First-principles data

formula & symmetry & system & theory & remark & result \\
\hline
Hf$_{3}$ZrO$_{8}$ & P1 & - & MACE-MPA-0 (machine-learned potential) & - & polycrystalline shear wave velocity 3.176 km/s; Debye temperature (elastic) 463.2 K \\
BaMg$_{2}$Sb$_{2}$ & I4/mmm & - & DFT (r2SCAN) & - & lowest zone-center optical phonon frequency (negative if imaginary) 49.14 1/cm; average κ$_{L}$ at room temperature 1.844 W/m-K; κ$_{L}$ (⊥ c, 300 K) 2.192 W/m-K; κ$_{L}$,c(300 K) 1.147 W/m-K; orientation-averaged phonon thermal conductivity at room temperature for isotopically pure material 1.948 W/m-K \\
stannite Cu$_{2}$CdSiTe$_{4}$ & - & under uniaxial strain of -2% in the [100] direction & DFT (r2SCAN) & - & energy relative to the unstrained structure 1.443 meV per atom; axial stress under uniaxial loading (tensile positive) -0.811 GPa \\
Al$_{3}$P$_{2}$Sb & P3m1 & under uniaxial strain of -2.4% in the [11-20] direction & r²SCAN0 & - & calculated energy band gap 1.35 eV \\
Ti$_{3}$MoWAl & I4/mmm & - & PET-OMat-S (machine-learned potential) & - & E$_{form}$ -0.18 eV/atom \\
MgTiPt$_{2}$ & P4/mmm & - & DFT (r2SCAN) & - & density 12.41 g/cc; mean nearest-neighbor separation 2.744 angstrom; lattice parameter a 2.895 angstrom; c-axis length 7.381 angstrom; average of the 12 shortest interatomic distances from the Ti site 2.786 angstrom \\
VSe$_{2}$ & R-3m & at the lattice parameters of TaSe$_{2}$ & PBEsol+DMFT & - & largest persistent d-electron local moment in the paramagnet 0.801 Bohr magnetons; largest instantaneous d-shell moment m$_{inst}$ 1.970 Bohr magnetons; QP mass enhancement 1.800 \\
Mg$_{4}$O$_{3}$F$_{2}$ & C2/m & - & DFT (r2SCAN) & without LO-TO splitting & maximum zone-center phonon frequency (no LO-TO splitting) 607 1/cm \\
Mg2ZnHg3Se3Te3 & Cm & - & PET-MAD-S 1.6 (machine-learned potential) & - & lowest zone-center optical phonon frequency (negative if imaginary) 26.95 1/cm \\
BiIn$_{2}$LaTe$_{6}$ & Cm & - & HSE06+D3(BJ) & doubtful & hole effective mass (harmonic mean over directions) 0.293 m₀ \\
Ba$_{2}$GdTaO$_{6}$ & Fm-3m & at the lattice parameters of Ba$_{2}$ScTaO$_{6}$ & r²SCAN-L & - & net magnetic moment μ 0.70 μB per atom \\
CrPt$_{2}$ & Immm & - & SG4 & not the ground state; doubtful & polycrystalline shear wave velocity 2.946 km/s; Debye temperature (elastic) 408.3 K \\